[r²SCAN+rVV10//rev-vdW-DF2] dissociation of adsorbed CH3CH into adsorbed CH3C and H on Co(0001) (remark: the same calculation in rev-vdW-DF2 missed its lab check): barrier height from the adsorbed reactant to the transition state = 0.21 eV